Computed values

Al3InP2Sb2 [Cm] by r²SCAN+SOC => excess enthalpy over a mechanical mixture of Cm Al2PSb and Cm In2PSb 16.08 meV per atom